DFT results

Within r²SCAN, substitutional Cu at the Al site of the Σ5 (310)[001] symmetric tilt grain boundary in CsCl-type RuAl (solute replacing Al at 2.0 Å from the GB plane, coverage of 1 atom per 0.84 nm²) (remark: not checked against measurements) is found to have a bulk-to-segregation-site energy difference for the solute, substitutional in bulk RuAl as reference (negative = exothermic segregation) of -0.62 eV.
Within LAK on r2SCAN geometries, an In atom (neighbours O at 2.13, 2.17, 2.17, 2.22, 2.24 and 2.38 Å; nearest metal Zn at 2.80 Å; 3.72 Å from the defect) at an O vacancy holding one H (charge 0; as H on metal; the missing O was bonded to 3 In and 1 Zn; nearest metals Zn at 1.6 Å, In at 2.1 Å, In at 2.2 Å, In at 3.6 Å and In at 3.6 Å) in amorphous oxide with a metal composition of In:Ga:Zn = 4:1:1 (remark: a learned potential made the glass; this form is never the stable one in HSE06) is found to have a s-like net spin within the atom's PAW radius of 0.002 electrons, a p spin population ρp inside the atom's PAW sphere of 0.002 electrons and a d spin density integrated over the atom's PAW sphere of 0.001 electrons.
Within r2SCAN+rVV10, the reaction O-SiMe2(NMe2)* + MeOH → O-SiMe2(OMe)* + HNMe2 (co-reactant's ligand exchange; following O-H* + SiMe2(NMe2)2 → O-SiMe2(NMe2)* + HNMe2; the grafted Si is bonded to one O of the surface) on SiO2(101) surface (α-cristobalite) bearing 4.9 OH/nm² as single silanols (1.63 nm² supercell) is found to have a zero-point correction to Ea from the adsorbed state of -0.09 eV, a zero-point energy correction to the transition-state energy relative to the separated reactants of -0.07 eV, a change in the pre-reaction adsorption energy on including ZPE of 0.02 eV and a ΔZPE of reaction (separated reactants → separated products) of 0.03 eV.
initially bare cubic TaN(100), after replacing 2.6 N per nm² by 3 F each (0.77 nm² cell) was studied in r2SCAN+rVV10 (remark: from a provisional projection; r2SCAN+rVV10's magnetism here may be an artefact; the starting surface has a lower form), where its mean F-Ta ICOHP for added F bonded to 2 Ta equals -3.44 eV and its mean ICOBI per F–Ta bond, added F with 2 Ta neighbours equals 0.37.
Within CCSD(T)//ωB97X-D3(BJ), the gas-phase dissociative electron attachment e⁻ + AlH2Et → AlHEt⁻ + H (remark: not checked against measurements) is found to have a thermochemical reaction threshold ΔE(0 K) of 2.54 eV.
Within transition-state theory with Eckart tunneling on r2SCAN-D4//ωB97X-D3(BJ), the gas-phase abstraction reaction of H atoms with PtCl2(CO)2 to give PtCl(CO)2 and HCl (remark: not checked against measurements; in ωB97M-V at 300 °C it's limited by collisions, so only an upper bound; overstated, as the saddle lies below the reactants; strong spin-orbit coupling is left out) is found to have a log10 of the high-pressure-limit rate constant (cm³ molecule⁻¹ s⁻¹) at 100 °C of -8.7, a log10 of the high-pressure-limit rate constant (cm³ molecule⁻¹ s⁻¹) at 200 °C of -8.6, a log10 of the high-pressure-limit rate constant (cm³ molecule⁻¹ s⁻¹) at 300 °C of -8.6 and a log10 of the high-pressure-limit rate constant (cm³ molecule⁻¹ s⁻¹) at 400 °C of -8.5.
Bi_Si in diamond cubic Si (total spin moment of 0 μB in the +1 charge state and 1 μB in the 0 charge state) was studied in HSE (remark: depends on the cell's size), where its (0/+) donor level above the valence band equals 1.11 eV and its (0/+) donor level below the conduction band equals 0.03 eV. When Si (Fd-3m) is measured, the defect level below the conduction band is 0.069 eV (for Bi, donor, ground state).
Within LAK, an O vacancy in a stack of amorphous HfO2 between TaN(001) electrodes (1.9 Å from the electrode's outer plane at interface 2, at a site bonded to 2 Hf + 1 Ta, 8.0×10¹³ per cm²) (remark: one site in one model; the defect moves or rebonds away from this site; includes a wider rearrangement of the stack; another form of the defect shifts it differently; only its sign was checked against measurements) is found to have a change in electron barrier height, ΔΦB,n (positive = higher EWF) of 0.23 eV.
Within PBEsol + Boltzmann transport with a constant mean free path, Ni2VAl (space group Fm-3m) (r2SCAN structure) (remark: not checked against measurements; the lattice has imaginary phonons at 295 K in one or more functionals) is found to have a three-axis-averaged transverse orbital Δρ/ρ(0) at Bℓ = 100 T nm (ℓ the mean free path) of 0.66 %, a three-axis-averaged transverse orbital Δρ/ρ(0) at Bℓ = 1000 T nm (ℓ the mean free path) of 38 %, an ordinary (orbital) longitudinal magnetoresistance averaged over three axes at a field–mean-free-path product of 100 T nm of 0.26 % and an ordinary (orbital) longitudinal magnetoresistance averaged over three axes at a field–mean-free-path product of 1000 T nm of 5.5 %.
the reaction Ru(dmpd)2* + O* → Ru(CH3C(CH2)CHC(CH2)CH2)(dmpd)* + OH* on Ru(10-15) (dmpd: 2,4-dimethylpentadienyl) was studied in harmonic transition-state theory on RPBE//rev-vdW-DF2 (remark: a much lower path may exist), where its log10 k_fwd (s⁻¹ per site, unit coverages) at 200 °C equals -10.8, its log10 k_fwd (s⁻¹ per site, unit coverages) at 300 °C equals -6.7, its log10 k_fwd (s⁻¹ per site, unit coverages) at 400 °C equals -3.8 and its log₁₀(k_−1/s⁻¹), reverse step, per site with θ = 1 for each reacting adsorbate, T = 300 °C equals -17.6.
tetragonal (P42/nmc) HfO2:La with La at a cation-site fraction of 6.25% and compensating V_O at an O-site fraction of 1.56% (Hf30La2O63 SQS supercell, one configuration, matched to the polar phase's (001) plane at -1% biaxial strain, own lowest-energy orientation) was studied in HSE06 on r2SCAN+rVV10 geometries (remark: not checked against measurements; the tetragonal cell is distorted, and is tetragonal only on average), where its theoretical band gap (counting any defect levels) equals 5.81 eV.
the gas-phase reaction HF + Si(NH2)(OSiH3)3 → NH3 + SiF(OSiH3)3 (second reactant: a molecular model of an amino group on oxide; surface modeled: silicon oxynitride) was studied in ωB97M-V//ωB97X-D3(BJ) (remark: not checked against measurements), where its molar reaction enthalpy ΔrH at T = 298 K equals -81.4 kJ mol⁻¹, its ΔG_rxn (100 °C, 1 bar) equals -79.1 kJ mol⁻¹, its ΔG_rxn (200 °C, 1 bar) equals -78.2 kJ mol⁻¹, its ΔG_rxn (300 °C, 1 bar) equals -77.1 kJ mol⁻¹ and its ΔG_rxn (400 °C, 1 bar) equals -75.8 kJ mol⁻¹.
Within HSE06-D3(BJ)//r2SCAN+rVV10, the reaction N-H* + Hf(OiPr)4 → N-Hf(OiPr)3* + iPrOH (Hf(OiPr)4 = tetraisopropoxohafnium) at a full inhibitor layer of acetic acid (bound by AcOH + NH2* → C2H3O2* + NH3; 4.3 per nm²), less one molecule per cell, on amorphous Si3N4 with 4.3 NH2 and 4.3 NH per nm² (1.16 nm² cell) (remark: not checked against measurements; crowded by its periodic images; its edge-sharing tetrahedra may be unusually reactive; one patch of a glass that a learned potential made; the slab has a lower form) is found to have a barrier height measured from the adsorbed state of 1.22 eV.
[Y(NH3)(OH)(H2O)6]2+ in water (trigonal dodecahedral, S = 0) was studied in ωB97M-V/SMD//B3LYP-D4 with no outer waters, where its intrinsic atomic orbital partial charge on yttrium equals 1.42 e, its intrinsic atomic orbital charge on the ammonia ligand equals 0.19 e, its IAO group charge averaged over the water ligands equals 0.16 e, its hydroxide ligand IAO charge equals -0.59 e and its partial charge on the most positive H atom from intrinsic atomic orbital analysis equals 0.434 e.
Within HSE06 (relaxed in HSE06), amorphous indium gallium zinc oxide (In:Ga:Zn = 1:3:6 in atomic ratio) with interstitial oxygen (at a site where it rests at charge 0 as a peroxide ion, with O bonded to Zn at 1.97 Å, In at 2.19 Å, and O bonded to Ga at 1.86 Å, Zn at 2.13 Å, Zn at 2.23 Å, Fermi level at the conduction band minimum, against ½O2) (remark: a learned potential made the glass; not checked against measurements, and a related check on crystals missed; one site in one model) is found to have an E^f (q = 0) of 0.39 eV and an E^f (q = -2) of -2.14 eV.
ring-opening reaction of cyclo[CCHCHCHCHCH]* to adsorbed CHCHCHCHCHC over Ni(111) was studied in harmonic transition-state theory on optB88-vdW//rev-vdW-DF2 (remark: the same calculation in rev-vdW-DF2 missed its lab check on barriers), where its log10 of the rate constant of the forward reaction in s⁻¹ at 200 °C equals 5.8, its log10 of the rate constant of the forward reaction in s⁻¹ at 300 °C equals 7.1, its log10 of the rate constant of the forward reaction in s⁻¹ at 400 °C equals 8.0 and its lg(k_rev/s⁻¹) at 300 °C equals 8.6.
The reaction CoCp2 → C10H9Co* + H* (by C-H scission; CoCp2 = bis(cyclopentadienyl)cobalt) at a full inhibitor layer of acetylacetone (enol) (bound by Hacac → C5H7O2* + ½ H2; 2.7 per nm²), less one molecule per cell, on clean (111) surface of copper (1.48 nm² supercell, gas pressure 10 Pa) was studied in transition-state theory on rev-vdW-DF2//r2SCAN+rVV10 (remark: not checked against measurements; the inhibitors move aside, over an unknown barrier; with estimated vibrations), where its Arrhenius activation energy of the surface reaction starting from the adsorbed state at 250 °C equals 1.11 eV, its common logarithm of the forward reaction rate coefficient (per second, from the adsorbed state) at 250 °C equals 0.5, its log10 of the backward rate constant (s⁻¹) at 250 °C equals 5.6 and its log10 of the reactive sticking probability at 250 °C equals -7.0.
The ligand transfer Cl* + H(Me2amd) → Me2amd* + HCl (Me2amd = N,N'-dimethylacetamidinate), which hands Me2amd to a top Cu atom (originally bonded to 3 Cl) on (110)-oriented CuCl surface (1.60 nm² supercell) was studied in r2SCAN+rVV10 (remark: this method missed its lab check on barriers; a higher saddle may lie on the way; the whole slab distorted, so it may not be the real surface), where its barrier height measured from the adsorbed state equals 1.46 eV, its transition-state energy vs. reactants at infinite separation equals 0.02 eV and its reverse barrier from an intermediate equals 0.51 eV.
Within DD-PBE0 on HSE06 geometries, Sn on In's site next to a vacancy of In in InGaZnO4 (space group P2/m) (Ga and Zn ordered in rows, charge -1, spin 1/2, on the In site with 6 O at a mean 2.19 Å and the In site with 6 O at a mean 2.19 Å, about C1 symmetry, nucleus: Sn with 6 O at 1.98 to 2.19 Å, part of the defect, 5.31 Å from the atom with the most spin) (remark: the isotropic part lacks core polarization) is found to have a ¹¹⁹Sn isotropic hyperfine parameter of 1.92 MHz and an anisotropic part (A∥ − a)/2 of the ¹¹⁹Sn hyperfine interaction of -0.23 MHz.
the gas-phase ion-pair formation e⁻ + Zr(MeCp) → Zr⁺ + MeCp⁻ + e⁻ was studied in B2GP-PLYP-D3(BJ)//ωB97X-D3(BJ) (remark: not checked against measurements; a ground state's spin is unsure; an electronic state is unsure; an atom's spin-orbit lowering may be too small), where its thermochemical reaction threshold ΔE(0 K) equals 8.77 eV.
Within rev-vdW-DF2//r2SCAN+rVV10, the reaction HfI4 → HfI3* + I* at a full inhibitor layer of butanethiol (bound by BuSH → C4H9* + S* + ½ H2; 2.7 per nm²) on clean (110) surface of tungsten (surface cell area 1.48 nm²) (remark: not checked against measurements; the inhibitors move aside, over an unknown barrier) is found to have a final-state energy with products adsorbed, relative to reactants at infinite separation of -1.27 eV.
Within rev-vdW-DF2, the reaction Ir(acac)2* → Ir(acac)* + acac* on Si-terminated IrSi(011) (axes b < a < c) (acac: acetylacetonate) (remark: this method puts whole depositions too far uphill) is found to have a ΔrE for separately adsorbed species of -0.49 eV.
N(CH3)2* on Al/Ni-terminated NiAl(110) precovered with 6.4 O*/nm² (supercell area of 0.94 nm²) was studied in rev-vdW-DF2 (remark: this method missed its lab check on clean surfaces; the search may have missed a lower arrangement of the layer), where its energy of formation from CH4(g), NH3(g) and H2(g) equals 1.18 eV and its adsorption energy relative to that on the clean surface (positive = destabilized) equals -0.29 eV.
Within r2SCAN+rVV10, polar orthorhombic (Pca21) HfO2 with Gd on 3.12% of the cation sites and F on 1.56% of the anion sites (cell and ions relaxed to zero stress, single Hf31GdO63F SQS cell) is found to have a mass per unit volume of 10.450 g/cm³ and an effective polar phonon frequency of 308 cm⁻¹.